Task: estimate the r2SCAN result for Ag2Mg3Sc (Pmc21).
Answer: mean Sc Bader volume 13.7 Å^3, mean Mg Bader volume 7.9 Å^3 and mean Ag Bader volume 41.9 Å^3

Task: estimate the r2SCAN result for Mg8LaCa3 (R3m).
Answer: volume-specific absorption cross-section σ_abs/V of a small sphere in H₂O (400–700 nm) 31 μm²/μm³ and volume-specific absorption cross-section σ_abs/V of a small sphere in H₂O (700–1350 nm) 3.1 μm²/μm³